RPBE run on CuGeSbTe(0001) surface (R3m), slab: large (remark: relaxed again to a volume 9% larger than its try's) finished: RPBE adsorption energy of H = 0.61 eV, adsorption energy of CO calculated with the RPBE functional = -0.53 eV, DFT-RPBE adsorption energy of atomic hydrogen minus that of CO = 1.13 eV
RPBE run on K12Zn6OTe11 (Cm), (010) surface (remark: relaxed again to a volume 13% larger than its try's) finished: RPBE adsorption energy of H = -0.63 eV
RPBE run on Rh2ZnTe(10-17) surface (R-3m) finished: RPBE adsorption energy of H = -0.40 eV, adsorption energy of OOH calculated with the RPBE functional = 3.61 eV, DFT-RPBE adsorption energy of atomic hydrogen minus that of OOH = -4.01 eV
RPBE run on TaCoNi2 (I4/mmm), (112) surface finished: RPBE adsorption energy of H = -0.63 eV, RPBE adsorption energy of N = -0.61 eV, RPBE adsorption energy difference E_ads(H) − E_ads(N) = -0.02 eV
RPBE run on Zr6Os4Hg3(0 0 1) surface (I4/mmm), slab: large finished: RPBE adsorption energy of H = 0.30 eV
RPBE run on Fe9Zn(0001) surface (R-3m) finished: RPBE adsorption energy of H = -0.44 eV, RPBE adsorption energy of N = -0.85 eV, RPBE adsorption energy difference E_ads(H) − E_ads(N) = 0.41 eV
RPBE run on PtGa(10-10) surface (P63/mmc), slab: large finished: RPBE adsorption energy of H = -0.08 eV, RPBE adsorption energy of S = 0.35 eV, RPBE adsorption energy difference E_ads(H) − E_ads(S) = -0.43 eV
RPBE run on Co3Ni4Al4Si14(0001) surface (R-3m), slab: large finished: RPBE adsorption energy of H = -0.68 eV, RPBE adsorption energy of S = -1.00 eV, RPBE adsorption energy difference E_ads(H) − E_ads(S) = 0.32 eV
RPBE run on Au2Nb4N3(0001) surface (R-3m), slab: large finished: RPBE adsorption energy of H = 0.09 eV, adsorption energy of OH calculated with the RPBE functional = 0.74 eV, DFT-RPBE adsorption energy of atomic hydrogen minus that of OH = -0.65 eV
RPBE run on half-Heusler magnesium silver antimonide(1 0 0) surface finished: RPBE adsorption energy of H = 0.17 eV
RPBE run on 2H-niobium disulfide(0001) surface finished: RPBE adsorption energy of H = -0.05 eV
RPBE run on HfNbO4(0 1 1) surface (P21212), slab: large finished: RPBE adsorption energy of H = -0.08 eV, RPBE adsorption energy of N = 0.07 eV, RPBE adsorption energy difference E_ads(H) − E_ads(N) = -0.15 eV
RPBE run on NiIrAs2Se2 (Pc), (010) surface, slab: large finished: RPBE adsorption energy of H = -0.13 eV, RPBE adsorption energy of S = 0.53 eV, RPBE adsorption energy difference E_ads(H) − E_ads(S) = -0.66 eV
RPBE run on Ru3Pt(0001) surface (R-3m), slab: large finished: RPBE adsorption energy of H = -0.02 eV
RPBE run on Ni4GaAl3 (P4/mmm), (110) surface finished: RPBE adsorption energy of H = -0.16 eV, adsorption energy of CH3 calculated with the RPBE functional = 1.13 eV, DFT-RPBE adsorption energy of atomic hydrogen minus that of CH3 = -1.29 eV
RPBE run on PdPt3Pb4 (P21/m), (102) surface finished: RPBE adsorption energy of H = -0.10 eV, RPBE adsorption energy of S = -0.62 eV, RPBE adsorption energy difference E_ads(H) − E_ads(S) = 0.52 eV
RPBE run on Ni2Cu2Zn3Sn(1 1 0) surface (I-42d) finished: RPBE adsorption energy of H = -0.15 eV
RPBE run on Mn7Pd9(1 1 1) surface (I4/mmm) finished: RPBE adsorption energy of H = -0.33 eV
RPBE run on NiIrP (P4/nmm), (111) surface, slab: large finished: RPBE adsorption energy of H = -0.57 eV, RPBE adsorption energy of S = -1.83 eV, RPBE adsorption energy difference E_ads(H) − E_ads(S) = 1.26 eV
RPBE run on Re3As7(2 1 1) surface (Im-3m) finished: RPBE adsorption energy of H = -0.23 eV
RPBE run on Mg8IrAu7Sn8 (F-43m), (111) surface finished: RPBE adsorption energy of H = 0.07 eV, RPBE adsorption energy of S = -1.10 eV, RPBE adsorption energy difference E_ads(H) − E_ads(S) = 1.16 eV
RPBE run on Rh3InBi2(0001) surface (P6/mmm) finished: RPBE adsorption energy of H = -0.53 eV
RPBE run on Ni2In3 (P-3m1), slab: large finished: RPBE adsorption energy of H = -0.22 eV
RPBE run on Cu4Pd12S7(1 1 0) surface (I-43m) finished: RPBE adsorption energy of H = -0.12 eV